DFT results

regular O atom near the interface of Al2O3 on cation-terminated In0.5Ga0.5As(001), 1.5 Å into the amorphous Al2O3 from interface 2, the lower cation-terminated (001) face of In0.5Ga0.5As against Al2O3, total charge +1, reaction: H in a bond of the channel → H on the interface's O by r²SCAN (remark: one path at one site in one model; the bonds that change differ from those named; not checked against measurements) → forward barrier 0.90 eV
B on Si's site near the interface of Si4O5N2 on Si(001), 3.5 Å into the Si from interface 1 by HISS (remark: one site in one model; shallow levels aren't counted) → stable charge across the gap of Si -1 e
the reactant complex of the gas-phase protolysis NbClF4 + HCl → NbCl2F3 + HF, singlet by ωB97X-D3(BJ) → H-F distance (bond that the reaction forms) 2.54 Å, H-F Mayer bond order (bond that the reaction forms) 0.00
a-AlF₃, reaction Al* + pyridine(g) → Al(py)* (py = pyridine) at a top Al atom (originally bonded to 5 F), 1.39 nm² slab cell by ωB97M-V//r2SCAN+rVV10 (remark: not checked against measurements; one site of one small amorphous model) → reaction energy of the ligand's uptake -1.31 eV
zb-Al₀.₇₅Sc₀.₂₅N:Ca,Zr with Ca on 8.33% and Zr on 8.33% of cation sites, unstressed, disorder represented by a single Al₂₈Sc₁₂Zr₄Ca₄N₄₈ quasirandom cell by r2SCAN+rVV10 (remark: not checked against measurements) → lattice constant a 4.611 Å
bare Au(111) facet, reaction WF6 → WF5* + F* (dissociative adsorption), in-plane supercell area 1.16 nm² by r2SCAN+rVV10 → zero-point correction to the activation barrier (from the adsorbed state) -0.02 eV, zero-point correction to the transition-state energy (relative to the separated reactants) -0.03 eV, zero-point correction to the adsorption energy before reaction -0.01 eV
interstitial H near the Ge(111)/GeO₂ interface, amorphous GeO₂ layer, 1.2 Å away from interface 1, bonded to 1 oxygen atom(s) when the charge is +1 and 1 when it is -1 by HSE (remark: one site in one model; a metastable level; the H stays a proton, with its electrons on the stack's own atoms; this method missed its lab check) → transition level above valence band of Ge (+1/0) 0.67 eV, transition level below conduction band of Ge (+1/0) 0.00 eV, transition level above valence band of amorphous GeO2 (+1/0) 4.00 eV, transition level below conduction band of amorphous GeO2 (+1/0) 1.19 eV, transition level above valence band of Ge (0/-1) 0.44 eV, transition level below conduction band of Ge (0/-1) 0.23 eV
the reaction AlH(CH3)2* → Al(CH3)2* + H* on Al/Ir-terminated IrAl(110) precovered with 7.8 CH3 per nm², 1.02 nm² cell by RPBE//rev-vdW-DF2 (remark: an adsorbed state may be short-lived; the surface itself rearranges; the layer rearranges into a higher form than its reference, and a lower one may exist; the reactant is unbound in this method, so this means little) → activation barrier from the adsorbed reactant 1.77 eV
decomposition of chemisorbed or physisorbed Al(C₂H₅)F to surface-bound Al(C₂H₅) and F on Al/Ru-terminated RuAl(110) by r2SCAN+rVV10//rev-vdW-DF2 (remark: this method puts whole depositions too far uphill; the slab's lower magnetic state isn't used) → reaction energy (each species adsorbed separately) 0.67 eV
ordered Hf₀.₅Zr₀.₅O₂ (Pc), nitrogen-aluminum pair (N_O–Al_Zr), polar orthorhombic phase, Hf and Zr in alternate (001) planes, charge -1, spin 1/2, on the O site with 1 Hf and 2 Zr at a mean 2.11 Å, about C1 symmetry, nucleus: O with 2 Hf at 2.05 to 2.12 Å and 1 Zr at 2.16 Å, 2.88 Å from the atom with the most spin by r2SCAN on HSE06 geometries → quadrupole coupling eQVzz/h of ¹⁷O 1.72 MHz, net spin on the atom (in its Voronoi cell) 0.020 electrons
short-circuited W(110)/ZrO₂(001)/W(110) capacitor with a polar Pca2_1 film, 8 cation planes thick, bcc W strained to fit the film, abrupt single-domain model, polarization counted from cubic fluorite, with 1/2 O removed for each outermost cation at its top interface, polarized toward the top interface by r2SCAN+rVV10 (remark: not checked against measurements) → shift of the top interface's electron barrier from the stoichiometric interface's -0.59 eV
TiB2 (P6/mmm), AlB2-type structure, in tension along [10-10], other stresses relaxed by GGA-PBEsol (remark: the same calculation in r2SCAN missed its lab check) → ideal tensile strength (first peak of the true stress) 57.2 GPa
splitting of the SiF₂-Si bond by NH₂O⁻ at a (100)-type edge atom of a water-solvated ten-atom silicon cage with dangling bonds saturated by hydrogen, plus 3 explicit H2O, etchant conc. 1 M, proceeding associatively by PBE0-D3(BJ)/SMD//B3LYP-D4 (remark: this method missed its lab check; no saddle was found, so a constrained structure stands in for it) → Gibbs energy of the first transition state relative to the separated reactants (Si-O forms, 25 °C) 34.4 kJ/mol, Gibbs energy of the fourth transition state relative to the separated reactants (Si-Si breaks, 25 °C) -23.2 kJ/mol
hydroxylated α-cristobalite SiO₂(101) (single silanols, 4.9 OH/nm²), C atom (in C3H9ClSbSeSi; bonded to 3 H and Si; one of 3 alike) of the adsorbed product of the step O-SbCl2* + Se(SiMe3)2 → O-SbCl(Se(SiMe3))* + SiMe3Cl (earlier: SbCl3 binds at O-H and loses Cl as HCl), surface coverage 0.61 nm⁻² by r2SCAN ΔSCF on r2SCAN+rVV10 geometries (remark: its lab check passed, but had no case like this; the product may have lower forms; less sure, as electrons probably drifted into a level that the hole pulls down) → core-level C 1s binding energy (from the vacuum level of the adsorbate-free surface, calibrated to one measured line) 289.47 eV
a-InGaZnO₄ (6.9 OH/nm²), surface O atom (bonded to Zn and Ga, and to Zr of the adsorbate; 0.5 Å below the adsorbate-free surface's top heavy atom) beside reacted Zr(NEtMe)4 (turned into C12H33N4Zr (with H from the slab, on Ga and O)), surface coverage 0.43 nm⁻² by PBEsol ΔSCF on r2SCAN+rVV10 geometries (remark: its lab check passed, but had no case like this; one small patch, and a learned potential made the glass; the surface is metastable, as it has a lower form; other products may be lower) → core-level O 1s binding energy (from the vacuum level of the adsorbate-free surface, calibrated to one measured line) 534.58 eV, core-level O 1s binding-energy shift (relative to the substrate's own line) -0.06 eV
amorphous In-Ga-Zn oxide (In:Ga:Zn = 4:1:1), O atom (bonded to 4 In; to 3 In without the defect; 3.51 Å from the defect) at an O vacancy (charge 0; the missing O was bonded to 3 In; nearest metals In at 1.5 Å, In at 2.3 Å, In at 2.8 Å, In at 3.8 Å and In at 3.9 Å) by HSE06 on r2SCAN geometries (remark: such values missed their lab check; a learned potential made the glass; includes a lasting rearrangement of the glass) → quadrupole coupling C_Q of ¹⁷O 3.17 MHz
monoclinic HfO₂(001) after amination, bearing bridging NH₂ at 3.8 nm⁻² and bridging OH at 3.8 nm⁻², band of the antisymmetric Hf-O stretch of OH bonded to two Hf (mixed with the antisymmetric Hf-N stretch of NH bonded to three Hf; one mode per cell) at the reacting site after the step N-H* + HfCl4 → N-HfCl3* + HCl, 1.1 nm² per periodic cell by r2SCAN+rVV10 (remark: the product may have lower forms; less sure, as it couples to atoms that were held) → share of the named motion in the band 46 %
disilicon dinitride oxide (Cmc2₁), sinoite structure (lattice parameters c < b < a), tension along [001] under uniaxial stress by GGA-PBEsol (remark: the same calculation in r2SCAN missed its lab check) → ideal tensile strength (first peak of the true stress) 46.6 GPa
aqueous conversion of [AsO2(H3SiO4)2]⁻ (tetrahedral, singlet, ligand bound by 2 O, protonated at O ×6) to [AsO(H3SiO4)2(OH)2]⁻ (trigonal bipyramidal, singlet, ligand bound by 2 O, protonated at O ×6), balanced by liquid water; ligand, in any protonation state: silicate by PBE0-D3(BJ)/SMD//B3LYP-D4 with no outer waters (remark: not checked against measurements) → standard Gibbs energy change at 25 °C 28.2 kJ/mol
wurtzite aluminum nitride, zirconium-calcium pair (Zr_Al–Ca_Al), charge +1, spin 1/2, about C1 symmetry, nucleus: Al with 4 N at 1.85 to 1.90 Å, 1.9 Å from the atom with the most spin, the higher in isotropic coupling's size of 2 such by r2SCAN on HSE06 geometries → quadrupole coupling eQVzz/h of ²⁷Al 5.88 MHz, net spin on the atom (in its Voronoi cell) -0.006 electrons
Si on the Ru sublattice in an amorphous Al₂O₃ stack with Ru(0001) electrodes on both sides, electrode surface layer at interface 1, local coordination 1×O + 9×Ru, areal concentration 10.5×10¹³ cm⁻² by GGA-PBEsol (remark: one site in one model; not checked against measurements) → formation energy at the electrode's Fermi level (against Si and hcp Ru) -1.79 eV
amorphous phase of In-Ga-Zn-O with 1:4:1 cation stoichiometry, O atom (bonded to 3 Ga at 1.84 to 1.98 Å), defect-free, melt-quenched sample 5 by HSE06 on r2SCAN geometries (remark: such values missed their lab check; a learned potential made the glass) → quadrupole coupling C_Q of ¹⁷O 5.28 MHz
antipolar o-Hf₀.₅Zr₀.₅O₂ (Pbca) with 3.12% Zn cation substitution compensated by 1.56% vacancies on the O sublattice, in-plane cell vectors of the polar phase's (111) plane scaled by +2% biaxial strain, own orientation of lowest energy, one special quasi-random Zr₁₆Hf₁₅ZnO₆₃ cell by r²SCAN (remark: not checked against measurements) → shortest edge of the pseudocubic cell 5.082 Å, middle edge of the pseudocubic cell 5.125 Å, longest edge of the pseudocubic cell 5.301 Å
the reaction HfCp2* → Hf(cyclo[CCHCHCHCH])(Cp)* + H* on Hf/N-terminated HfN(100) by harmonic transition-state theory on optB88-vdW//rev-vdW-DF2 (remark: the same calculation in rev-vdW-DF2 missed its lab check on barriers) → log10 of the forward rate constant in s⁻¹ (200 °C) 5.6, log10 of the forward rate constant in s⁻¹ (300 °C) 6.9, log10 of the forward rate constant in s⁻¹ (400 °C) 7.8, log10 of the backward rate constant in s⁻¹ (300 °C, per site at unit coverages) -1.8